Task: estimate the r²SCAN+rVV10 result for the reaction HfCp(NMe2)3 → Hf(C5H5)(NMe2)2* + NMe2* (HfCp(NMe2)3 = (cyclopentadienyl)tris(dimethylamido)hafnium) on Ru(0001)-(2×2)-O (0.25 ML, hcp sites) (simulation cell cross-section 1.01 nm²) (remark: crowded by its periodic images).
Answer: Hf–N separation at the saddle point for the bond that breaks 2.63 Å and lower bound on the magnitude of the imaginary vibrational frequency at the transition state 213 cm⁻¹

Q: What does r²SCAN+rVV10 give for the reaction HfCp(NMe2)3 → Hf(C5H5)(NMe2)2* + NMe2* (HfCp(NMe2)3 = (cyclopentadienyl)tris(dimethylamido)hafnium) on Mo(110) surface covered by half a monolayer of oxygen on triply coordinated sites in a (2×1) pattern (simulation cell cross-section 1.12 nm²) (remark: crowded by its periodic images)?
A: The Hf–N separation at the saddle point for the bond that breaks is 2.78 Å, the lower bound on the magnitude of the imaginary vibrational frequency at the transition state is 35 cm⁻¹ and the ΔZPE‡ relative to the separated reactants is -0.01 eV.